Simulation summary

Q: What does r²SCAN+rVV10 give for C14H11N3O2 [P-1]?
A: The electrons per atom (filled shells, C 2p) is 2.8, the band centre from the valence band top (filled shells, C 2p) is -4.76 eV, the electrons per atom (filled shells, H 1s) is 0.7, the band centre from the valence band top (filled shells, H 1s) is -5.44 eV, the electrons per atom (filled shells, O 2p) is 4.3 and the band centre from the valence band top (filled shells, O 2p) is -4.01 eV.

Q: What does DFT (r2SCAN) give for Sr2(CN2)Cl2 [C2/m]?
A: The electrons per atom (filled shells, C 2p) is 1.9, the band centre from the valence band top (filled shells, C 2p) is -4.21 eV, the electrons per atom (filled shells, N 2p) is 4.1, the band centre from the valence band top (filled shells, N 2p) is -2.36 eV, the electrons per atom (filled shells, Cl 3p) is 5.8 and the band centre from the valence band top (filled shells, Cl 3p) is -2.37 eV.

Q: What does r²SCAN+U give for Bi2CoPd3O8 [P-1]?
A: The electrons per atom (filled shells, Pd 4d) is 8.4, the band centre from the Fermi level (filled shells, Pd 4d) is -2.91 eV, the electrons per atom (filled shells, O 2p) is 4.9 and the band centre from the Fermi level (filled shells, O 2p) is -3.85 eV.

Q: What does DFT (r2SCAN) give for Tl3InO6 [R-3]?
A: The electrons per atom (filled shells, Tl 6s) is 0.8, the band centre from the valence band top (filled shells, Tl 6s) is -4.92 eV, the electrons per atom (filled shells, Tl 6p) is 0.7, the band centre from the valence band top (filled shells, Tl 6p) is -2.44 eV, the electrons per atom (filled shells, In 5s) is 0.5 and the band centre from the valence band top (filled shells, In 5s) is -4.32 eV.

Q: What does DFT (r2SCAN) give for Yb2FeAl3 [R-3m]?
A: The electrons per atom (filled shells, Yb 5d) is 2.0, the band centre from the Fermi level (filled shells, Yb 5d) is -2.66 eV, the electrons per atom (filled shells, Yb 4f) is 13.7, the band centre from the Fermi level (filled shells, Yb 4f) is -0.40 eV, the electrons per atom (filled shells, Fe 3d) is 6.6 and the band centre from the Fermi level (filled shells, Fe 3d) is -2.75 eV.

Task: estimate the r²SCAN+rVV10 result for Tl2AcNpSe4 [P2/m].
Answer: electrons per atom (filled shells, Tl 6s) 1.9, band centre from the valence band top (filled shells, Tl 6s) -5.04 eV, electrons per atom (filled shells, Tl 6p) 0.9, electrons per atom (filled shells, Ac 6d) 1.8, electrons per atom (filled shells, Ac 5f) 0.4 and band centre from the valence band top (filled shells, Ac 5f) -2.57 eV

Task: estimate the DFT (r2SCAN) result for Zr4Ti2Zn3C3 [C2/c].
Answer: electrons per atom (filled shells, C 2p) 3.3 and band centre from the Fermi level (filled shells, C 2p) -3.17 eV

Q: What does r²SCAN+rVV10 give for TaNb2Te6 [C2/m]?
A: The electrons per atom (filled shells, Te 5p) is 4.2 and the band centre from the Fermi level (filled shells, Te 5p) is -3.12 eV.

Q: What does DFT (r2SCAN) give for Y2Ir2Sn [Immm]?
A: The electrons per atom (filled shells, Sn 5p) is 2.9 and the band centre from the Fermi level (filled shells, Sn 5p) is -3.32 eV.

Task: estimate the DFT (r2SCAN) result for Sr2AuGa7 [P-4m2].
Answer: electrons per atom (filled shells, Au 5d) 9.6, band centre from the Fermi level (filled shells, Au 5d) -4.99 eV, electrons per atom (filled shells, Ga 4s) 1.1, band centre from the Fermi level (filled shells, Ga 4s) -6.60 eV, electrons per atom (filled shells, Ga 4p) 2.3 and band centre from the Fermi level (filled shells, Ga 4p) -3.31 eV

Q: What does DFT (r2SCAN) give for Na8VP4 [Fd-3m]?
A: The electrons per atom (filled shells, V 3d) is 3.8, the band centre from the Fermi level (filled shells, V 3d) is -2.29 eV, the electrons per atom (filled shells, P 3p) is 4.5 and the band centre from the Fermi level (filled shells, P 3p) is -2.35 eV.

Q: What does DFT (r2SCAN) give for Hf2MoCu [Fm-3m]?
A: The electrons per atom (filled shells, Hf 5d) is 3.0, the band centre from the Fermi level (filled shells, Hf 5d) is -2.15 eV, the electrons per atom (filled shells, Mo 4d) is 5.6, the band centre from the Fermi level (filled shells, Mo 4d) is -1.61 eV, the electrons per atom (filled shells, Cu 3d) is 9.6 and the band centre from the Fermi level (filled shells, Cu 3d) is -3.57 eV.

Task: estimate the r²SCAN+U result for Rb2SrPuO4 [P2/m].
Answer: electrons per atom (filled shells, O 2p) 5.0 and band centre from the valence band top (filled shells, O 2p) -2.14 eV

Task: estimate the DFT (r2SCAN) result for Sr2La3PaN6 [C2/m].
Answer: electrons per atom (filled shells, Pa 5f) 1.6, band centre from the valence band top (filled shells, Pa 5f) -1.02 eV, electrons per atom (filled shells, N 2p) 4.1 and band centre from the valence band top (filled shells, N 2p) -1.31 eV

Task: estimate the DFT (r2SCAN) result for Sr4Ge5Si2 [P2/m].
Answer: electrons per atom (filled shells, Ge 4s) 1.6, band centre from the Fermi level (filled shells, Ge 4s) -8.36 eV, electrons per atom (filled shells, Ge 4p) 3.2, band centre from the Fermi level (filled shells, Ge 4p) -2.66 eV, electrons per atom (filled shells, Si 3p) 3.2 and band centre from the Fermi level (filled shells, Si 3p) -3.67 eV

Q: What does DFT (r2SCAN) give for YSc6Zr [P-6m2]?
A: The electrons per atom (filled shells, Y 4d) is 2.4, the band centre from the Fermi level (filled shells, Y 4d) is -1.12 eV, the electrons per atom (filled shells, Sc 3d) is 1.8, the band centre from the Fermi level (filled shells, Sc 3d) is -0.91 eV, the electrons per atom (filled shells, Zr 4d) is 3.2 and the band centre from the Fermi level (filled shells, Zr 4d) is -0.99 eV.

Task: estimate the DFT (r2SCAN) result for LaPdPtZn2 [Imm2].
Answer: electrons per atom (filled shells, Pt 5d) 9.1, band centre from the Fermi level (filled shells, Pt 5d) -3.45 eV, electrons per atom (filled shells, Zn 3d) 10 and band centre from the Fermi level (filled shells, Zn 3d) -7.38 eV

Q: What does DFT (r2SCAN) give for RaHg5 [P6/mmm]?
A: The electrons per atom (filled shells, Hg 5d) is 10 and the band centre from the Fermi level (filled shells, Hg 5d) is -7.52 eV.

Task: estimate the DFT (r2SCAN) result for Ca5Ga2Si [I4/mcm].
Answer: electrons per atom (filled shells, Ga 4s) 1.5, band centre from the Fermi level (filled shells, Ga 4s) -5.99 eV, electrons per atom (filled shells, Ga 4p) 3.2, band centre from the Fermi level (filled shells, Ga 4p) -1.40 eV, electrons per atom (filled shells, Si 3p) 4.2 and band centre from the Fermi level (filled shells, Si 3p) -1.52 eV

Task: estimate the DFT (r2SCAN) result for Ca2Pd4InAs3 [P-4m2].
Answer: electrons per atom (filled shells, Pd 4d) 9.3, band centre from the Fermi level (filled shells, Pd 4d) -3.35 eV, electrons per atom (filled shells, In 5s) 1.2, band centre from the Fermi level (filled shells, In 5s) -5.83 eV, electrons per atom (filled shells, In 5p) 2.1 and electrons per atom (filled shells, As 4s) 1.7

Q: What does DFT (r2SCAN) give for CsF5 [P63/mmc]?
A: The electrons per atom (filled shells, Cs 5p) is 6.0, the band centre from the valence band top (filled shells, Cs 5p) is -4.57 eV, the electrons per atom (filled shells, F 2p) is 5.1 and the band centre from the valence band top (filled shells, F 2p) is -2.87 eV.

Task: estimate the DFT (r2SCAN) result for LaPd2GaGe [P4/nmm].
Answer: electrons per atom (filled shells, Ga 4s) 1.1, band centre from the Fermi level (filled shells, Ga 4s) -6.39 eV, electrons per atom (filled shells, Ga 4p) 2.1, band centre from the Fermi level (filled shells, Ga 4p) -2.68 eV, electrons per atom (filled shells, Ge 4s) 1.4 and band centre from the Fermi level (filled shells, Ge 4s) -8.89 eV

Task: estimate the r²SCAN+U+rVV10 result for Rb2KVCl6 [C2/m].
Answer: electrons per atom (filled shells, Rb 4p) 6.0, band centre from the valence band top (filled shells, Rb 4p) -9.46 eV, electrons per atom (filled shells, K 3p) 6.0, band centre from the valence band top (filled shells, K 3p) -12.05 eV, electrons per atom (filled shells, V 3d) 3.4 and band centre from the valence band top (filled shells, V 3d) -1.83 eV

Q: What does r²SCAN+rVV10 give for CaLaSb4 [Cmmm]?
A: The electrons per atom (filled shells, La 5d) is 2.0, the electrons per atom (filled shells, La 4f) is 0.2, the band centre from the Fermi level (filled shells, La 4f) is -1.26 eV, the electrons per atom (filled shells, Sb 5s) is 1.7, the band centre from the Fermi level (filled shells, Sb 5s) is -9.16 eV and the electrons per atom (filled shells, Sb 5p) is 3.6.

Q: What does r²SCAN+rVV10 give for Rb3K3Te2S4 [P-62m]?
A: The electrons per atom (filled shells, Te 5p) is 4.8, the band centre from the valence band top (filled shells, Te 5p) is -1.56 eV, the electrons per atom (filled shells, S 3p) is 4.9 and the band centre from the valence band top (filled shells, S 3p) is -2.22 eV.

Q: What does r²SCAN+rVV10 give for C24H10F10Hg [P-1]?
A: The electrons per atom (filled shells, Hg 5d) is 9.8, the band centre from the valence band top (filled shells, Hg 5d) is -6.12 eV, the electrons per atom (filled shells, C 2p) is 2.7, the band centre from the valence band top (filled shells, C 2p) is -4.91 eV, the electrons per atom (filled shells, H 1s) is 0.7 and the band centre from the valence band top (filled shells, H 1s) is -5.47 eV.

Q: What does r²SCAN+rVV10 give for Rb2Ag2MgBr6 [C2/m]?
A: The electrons per atom (filled shells, Rb 4p) is 6.0, the band centre from the valence band top (filled shells, Rb 4p) is -9.85 eV, the electrons per atom (filled shells, Ag 4d) is 9.9, the band centre from the valence band top (filled shells, Ag 4d) is -2.53 eV, the electrons per atom (filled shells, Br 4p) is 5.7 and the band centre from the valence band top (filled shells, Br 4p) is -1.91 eV.

Task: estimate the r²SCAN+rVV10 result for TiVSe2I2 [Imm2].
Answer: electrons per atom (filled shells, Ti 3d) 2.7, band centre from the valence band top (filled shells, Ti 3d) -2.32 eV, electrons per atom (filled shells, V 3d) 3.7, band centre from the valence band top (filled shells, V 3d) -1.82 eV, electrons per atom (filled shells, Se 4p) 4.5 and band centre from the valence band top (filled shells, Se 4p) -3.00 eV

Task: estimate the DFT (r2SCAN) result for Zr8Sb [I4/mmm].
Answer: electrons per atom (filled shells, Zr 4d) 3.1, band centre from the Fermi level (filled shells, Zr 4d) -1.43 eV, electrons per atom (filled shells, Sb 5s) 1.5, band centre from the Fermi level (filled shells, Sb 5s) -10.45 eV, electrons per atom (filled shells, Sb 5p) 3.7 and band centre from the Fermi level (filled shells, Sb 5p) -3.92 eV

Task: estimate the DFT (r2SCAN) result for La2RhZn3 [Pmm2].
Answer: electrons per atom (filled shells, La 5d) 2.5, band centre from the Fermi level (filled shells, La 5d) -2.04 eV, electrons per atom (filled shells, La 4f) 0.2, band centre from the Fermi level (filled shells, La 4f) -1.46 eV, electrons per atom (filled shells, Rh 4d) 8.5 and band centre from the Fermi level (filled shells, Rh 4d) -2.19 eV

Q: What does DFT (r2SCAN) give for Ca3UZr2N6 [C2/m]?
A: The electrons per atom (filled shells, U 6d) is 2.0, the band centre from the Fermi level (filled shells, U 6d) is -4.62 eV, the electrons per atom (filled shells, U 5f) is 2.7, the band centre from the Fermi level (filled shells, U 5f) is -2.29 eV, the electrons per atom (filled shells, Zr 4d) is 2.1 and the band centre from the Fermi level (filled shells, Zr 4d) is -4.14 eV.

Task: estimate the DFT (r2SCAN) result for SrRhAs2 [Cmcm].
Answer: electrons per atom (filled shells, Rh 4d) 8.4, band centre from the Fermi level (filled shells, Rh 4d) -2.84 eV, electrons per atom (filled shells, As 4s) 1.7, band centre from the Fermi level (filled shells, As 4s) -11.31 eV, electrons per atom (filled shells, As 4p) 3.8 and band centre from the Fermi level (filled shells, As 4p) -3.45 eV